Computed values

When the homogeneous gas-phase silylation step HfI4 + Si2H6 → Hf(SiH3)I3 + SiH3I is calculated with ωB97M-V//ωB97X-D3(BJ), the Eckart tunneling factor at the highest transition state (100 °C) is 1, the Eckart tunneling factor at the highest transition state (200 °C) is 1, the Eckart tunneling factor at the highest transition state (300 °C) is 1 and the Eckart tunneling factor at the highest transition state (400 °C) is 1.
When the gas-phase protolysis Ir(CH2CHCH2)(CO)3 + N2H4 → Ir(NH2NH)(CO)3 + CH3CHCH2 is calculated with ωB97M-V//ωB97X-D3(BJ), the Eckart tunneling factor at the highest transition state (100 °C) is 3.8, the Eckart tunneling factor at the highest transition state (200 °C) is 2.2, the Eckart tunneling factor at the highest transition state (300 °C) is 1.7 and the Eckart tunneling factor at the highest transition state (400 °C) is 1.5.
When the protolytic elimination of HCl from PtCl2(CO)2 + CH3OH to form Pt(CH3O)Cl(CO)2 in the gas phase is calculated with ωB97M-V//ωB97X-D3(BJ), the Eckart tunneling factor at the highest transition state (100 °C) is 1, the Eckart tunneling factor at the highest transition state (200 °C) is 1, the Eckart tunneling factor at the highest transition state (300 °C) is 1 and the Eckart tunneling factor at the highest transition state (400 °C) is 1.
We ran ωB97M-V//ωB97X-D3(BJ) on the gas-phase reaction Si(CH3)2(N(CH3)2)2 + HOSiH2OSiH2OH → Si(CH3)2(N(CH3)2)(OSiH2OSiH2OH) + HN(CH3)2 (path: proton relay through the neighboring OH; second reactant: a molecular model of a pair of neighbouring silanols; surface modeled: silica) and found that its Eckart tunneling factor at the highest transition state (100 °C) is 1, its Eckart tunneling factor at the highest transition state (200 °C) is 1, its Eckart tunneling factor at the highest transition state (300 °C) is 1 and its Eckart tunneling factor at the highest transition state (400 °C) is 1.
We ran ωB97M-V//ωB97X-D3(BJ) on the gas-phase reaction Si(CH3)2(N(CH3)2)2 + Si(O)(OSiH3)3 → Si(CH2)(CH3)(N(CH3)2)2 + Si(OH)(OSiH3)3 (second reactant: a molecular model of a non-bridging oxygen, which is an Si-O radical; surface modeled: silica) and found that its Eckart tunneling factor at the highest transition state (100 °C) is 1, its Eckart tunneling factor at the highest transition state (200 °C) is 1, its Eckart tunneling factor at the highest transition state (300 °C) is 1 and its Eckart tunneling factor at the highest transition state (400 °C) is 1.
We ran ωB97M-V//ωB97X-D3(BJ) on the exchange reaction MoO2Br2(g) + Zn(C2H5)2(g) → MoO2(C2H5)Br(g) + Zn(C2H5)Br(g) and found that its Eckart tunneling factor at the highest transition state (100 °C) is 1, its Eckart tunneling factor at the highest transition state (200 °C) is 1, its Eckart tunneling factor at the highest transition state (300 °C) is 1 and its Eckart tunneling factor at the highest transition state (400 °C) is 1.
When the gas-phase reaction MoH2Cp2 + SiH3NHSiH3 → MoH(N(SiH3)2)Cp2 + H2 (second reactant: a molecular model of an imide bridge; surface modeled: silicon nitride) is calculated with ωB97M-V//ωB97X-D3(BJ), the Eckart tunneling factor at the highest transition state (100 °C) is 1.3, the Eckart tunneling factor at the highest transition state (200 °C) is 1.2, the Eckart tunneling factor at the highest transition state (300 °C) is 1.1 and the Eckart tunneling factor at the highest transition state (400 °C) is 1.1.
We ran ωB97M-V//ωB97X-D3(BJ) on the gas-phase ligand exchange Nb((CH3)3CN)(N(CH3)2)3 + BH3 → NbH((CH3)3CN)(N(CH3)2)2 + BH2N(CH3)2 and found that its Eckart tunneling factor at the highest transition state (100 °C) is 1, its Eckart tunneling factor at the highest transition state (200 °C) is 1, its Eckart tunneling factor at the highest transition state (300 °C) is 1 and its Eckart tunneling factor at the highest transition state (400 °C) is 1.
We ran ωB97M-V//ωB97X-D3(BJ) on the gas-phase reaction Hf(CH3O)3Cp + Si(OH)2(OSiH3)2 → Hf(OSi(OH)(OSiH3)2)(CH3O)3 + CpH (second reactant: a molecular model of a geminal silanol; surface modeled: silica) and found that its Eckart tunneling factor at the highest transition state (100 °C) is 2.7, its Eckart tunneling factor at the highest transition state (200 °C) is 1.9, its Eckart tunneling factor at the highest transition state (300 °C) is 1.5 and its Eckart tunneling factor at the highest transition state (400 °C) is 1.4.
We ran ωB97M-V//ωB97X-D3(BJ) on the protolytic elimination of HCl from MoCl5 + HI to form MoCl4I in the gas phase and found that its Eckart tunneling factor at the highest transition state (100 °C) is 1.2, its Eckart tunneling factor at the highest transition state (200 °C) is 1.1, its Eckart tunneling factor at the highest transition state (300 °C) is 1.1 and its Eckart tunneling factor at the highest transition state (400 °C) is 1.1.
When the homogeneous gas-phase silylation step GeCl4 + SiH4 → GeCl3SiH3 + HCl is calculated with ωB97M-V//ωB97X-D3(BJ), the Eckart tunneling factor at the highest transition state (100 °C) is 2.4, the Eckart tunneling factor at the highest transition state (200 °C) is 1.7, the Eckart tunneling factor at the highest transition state (300 °C) is 1.4 and the Eckart tunneling factor at the highest transition state (400 °C) is 1.3.
We ran ωB97M-V//ωB97X-D3(BJ) on the gas-phase reaction HfCl4 + Si(OH)(NH2)3 → Hf(OSi(NH2)3)Cl3 + HCl (second reactant: a molecular model of a silanol on nitride; surface modeled: silicon nitride) (remark: another of the model's groups binds in the highest saddle, which may lie too low) and found that its Eckart tunneling factor at the highest transition state (100 °C) is 1, its Eckart tunneling factor at the highest transition state (200 °C) is 1, its Eckart tunneling factor at the highest transition state (300 °C) is 1 and its Eckart tunneling factor at the highest transition state (400 °C) is 1.
When the homogeneous gas-phase silylation step GeCl4 + SiH2Cl2 → GeCl3SiHCl2 + HCl is calculated with ωB97M-V//ωB97X-D3(BJ), the Eckart tunneling factor at the highest transition state (100 °C) is 2.9, the Eckart tunneling factor at the highest transition state (200 °C) is 1.8, the Eckart tunneling factor at the highest transition state (300 °C) is 1.5 and the Eckart tunneling factor at the highest transition state (400 °C) is 1.3.
When the gas-phase protolysis Pt(CH3)2(cod) + HI → Pt(CH3)(cod)I + CH4 (cod: 1,5-cyclooctadiene) is calculated with ωB97M-V//ωB97X-D3(BJ), the Eckart tunneling factor at the highest transition state (100 °C) is 2.2, the Eckart tunneling factor at the highest transition state (200 °C) is 1.6, the Eckart tunneling factor at the highest transition state (300 °C) is 1.4 and the Eckart tunneling factor at the highest transition state (400 °C) is 1.3.
When the gas-phase silylation Rh(CH2CHCH2)3 + SiH2Cl2 → Rh(CH2CHCH2)2(SiHCl2) + CH3CHCH2 is calculated with ωB97M-V//ωB97X-D3(BJ), the Eckart tunneling factor at the highest transition state (100 °C) is 1.5, the Eckart tunneling factor at the highest transition state (200 °C) is 1.3, the Eckart tunneling factor at the highest transition state (300 °C) is 1.2 and the Eckart tunneling factor at the highest transition state (400 °C) is 1.1.
We ran ωB97M-V//ωB97X-D3(BJ) on the gas-phase oxidative addition Ir(EtCp) + CH3OH → IrH(CH3O)(EtCp) and found that its Eckart tunneling factor at the highest transition state (100 °C, singlet path) is 1, its Eckart tunneling factor at the highest transition state (200 °C, singlet path) is 1, its Eckart tunneling factor at the highest transition state (300 °C, singlet path) is 1 and its Eckart tunneling factor at the highest transition state (400 °C, singlet path) is 1.
When the protolytic elimination of HF from WF6 + HI to form WF5I in the gas phase is calculated with ωB97M-V//ωB97X-D3(BJ), the Eckart tunneling factor at the highest transition state (100 °C) is 1.5, the Eckart tunneling factor at the highest transition state (200 °C) is 1.3, the Eckart tunneling factor at the highest transition state (300 °C) is 1.2 and the Eckart tunneling factor at the highest transition state (400 °C) is 1.1.
When the gas-phase silylation Ru(CH3)Cp(CO)2 + SiH4 → Ru(SiH3)(CH3)(CO)2 + CpH is calculated with ωB97M-V//ωB97X-D3(BJ), the Eckart tunneling factor at the highest transition state (100 °C) is 1, the Eckart tunneling factor at the highest transition state (200 °C) is 1, the Eckart tunneling factor at the highest transition state (300 °C) is 1 and the Eckart tunneling factor at the highest transition state (400 °C) is 1.
When the gas-phase oxygen transfer MoCp2 + N2O → MoOCp2 + N2 is calculated with ωB97M-V//ωB97X-D3(BJ) (remark: spin-contaminated), the Eckart tunneling factor at the highest transition state (100 °C, singlet path) is 1, the Eckart tunneling factor at the highest transition state (200 °C, singlet path) is 1, the Eckart tunneling factor at the highest transition state (300 °C, singlet path) is 1 and the Eckart tunneling factor at the highest transition state (400 °C, singlet path) is 1.
We ran ωB97M-V//ωB97X-D3(BJ) on the gas-phase ligand exchange NbH3Cp2 + SiH3N(CH3)2 → NbH2(N(CH3)2)Cp2 + SiH4 and found that its Eckart tunneling factor at the highest transition state (100 °C) is 1.1, its Eckart tunneling factor at the highest transition state (200 °C) is 1, its Eckart tunneling factor at the highest transition state (300 °C) is 1 and its Eckart tunneling factor at the highest transition state (400 °C) is 1.
We ran ωB97M-V//ωB97X-D3(BJ) on the gas-phase reaction SiCl3(CH2CH2CH3) + B(OH)(OSiH3)2 → SiCl2(CH2CH2CH3)(OB(OSiH3)2) + HCl (second reactant: a molecular model of boron's hydroxyl; surface modeled: silica) and found that its Eckart tunneling factor at the highest transition state (100 °C) is 1, its Eckart tunneling factor at the highest transition state (200 °C) is 1, its Eckart tunneling factor at the highest transition state (300 °C) is 1 and its Eckart tunneling factor at the highest transition state (400 °C) is 1.
When the gas-phase metathesis Si(CH3)3(N(CH3)2) + AlH3 → SiH(CH3)2(N(CH3)2) + AlH2(CH3) is calculated with ωB97M-V//ωB97X-D3(BJ), the Eckart tunneling factor at the highest transition state (100 °C) is 1, the Eckart tunneling factor at the highest transition state (200 °C) is 1, the Eckart tunneling factor at the highest transition state (300 °C) is 1 and the Eckart tunneling factor at the highest transition state (400 °C) is 1.
When the gas-phase protolysis MoH2Cp2 + CH3OH → MoH(CH3O)Cp2 + H2 is calculated with ωB97M-V//ωB97X-D3(BJ), the Eckart tunneling factor at the highest transition state (100 °C) is 5.2, the Eckart tunneling factor at the highest transition state (200 °C) is 2.4, the Eckart tunneling factor at the highest transition state (300 °C) is 1.8 and the Eckart tunneling factor at the highest transition state (400 °C) is 1.5.
We ran ωB97M-V//ωB97X-D3(BJ) on the gas-phase ligand exchange TaF5 + SiH2Cl2 → TaHF4 + SiHCl2F and found that its Eckart tunneling factor at the highest transition state (100 °C) is 1, its Eckart tunneling factor at the highest transition state (200 °C) is 1, its Eckart tunneling factor at the highest transition state (300 °C) is 1 and its Eckart tunneling factor at the highest transition state (400 °C) is 1.